First-principles data

1. pyrite-type platinum diphosphide (Pa-3), (111) slab, terminated by 3 P over P: r2SCAN meta-GGA workfunction 5.21 eV
2. intermetallic Nd2Ni2In (P4/mbm), (110) slab, terminated by Ni over Nd2Ni2: r2SCAN meta-GGA workfunction 3.81 eV
3. intermetallic K8Na3Tl13 (R-3m), (10-11) slab, terminated by 2 K over Tl: r2SCAN meta-GGA workfunction 1.99 eV
4. NiAs-type IrSn (P63/mmc), (0001) surface, ending in Ir over Sn: r2SCAN meta-GGA workfunction 3.89 eV
5. Y6Mg5Bi (Immm), (011) surface, ending in Bi over Y: r2SCAN meta-GGA workfunction 3.21 eV
6. intermetallic MgZrNi2Bi2 (I-42d), (101) slab, terminated by Ni over MgBi: r2SCAN meta-GGA workfunction 4.03 eV
7. intermetallic Ba2InSn (P21/m), (100) slab, terminated by In over Ba: r2SCAN meta-GGA workfunction 2.96 eV
8. MgMo2Si2 (P4/mbm), (100) surface, ending in Si over Mo: r2SCAN meta-GGA workfunction 4.54 eV
9. Ba2TaO4 (barium tantalum oxide) (I4/mmm), (101) slab, terminated by half a layer of O over Ba: r2SCAN meta-GGA workfunction 1.72 eV
10. intermetallic HfFe4Al8 (I4/mmm), (100) slab, terminated by Al over Al and 4 Fe: r2SCAN meta-GGA workfunction 4.39 eV
11. SrAg2Al3 (P6/mmm), (10-10) surface, ending in Ag over 2 Al: r2SCAN meta-GGA workfunction 4.29 eV
12. YbPdPb (P-62m), (11-21) surface, ending in Pd over Pb: r2SCAN meta-GGA workfunction 3.99 eV
13. LaTi2O5 (lanthanum titanium oxide) (Pmmn), (011) slab, terminated by O over La: r2SCAN meta-GGA workfunction 3.21 eV
14. Y3Si4 (yttrium silicide) (Cmcm), (010) slab, terminated by Y over 2 Si: r2SCAN meta-GGA workfunction 2.61 eV
15. BiPd2O4 (bismuth palladium oxide) (P-1), (01-1) slab, terminated by O over O and 3 Pd: r2SCAN meta-GGA workfunction 6.08 eV
16. YZr4O9 (yttrium zirconium oxide) (P1), (001) slab, terminated by O over Zr and O: r2SCAN meta-GGA workfunction 2.36 eV